First-principles data

| crystal | system | theory | remark | C_Q(¹⁷O) [MHz] |
|---|---|---|---|---|
| amorphous form of InGaZnO$_{4}$ | O atom (bonded to 1 Ga and 2 Zn; 3.30 Å from the defect) at interstitial H (charge -1; as H on metal; nearest metals Zn at 1.6 Å, In at 2.1 Å, Zn at 2.8 Å, In at 3.0 Å and Ga at 3.3 Å) | LAK on r2SCAN geometries | such values missed their lab check; a learned potential made the glass; usually not the lowest form at this charge | 2.96 |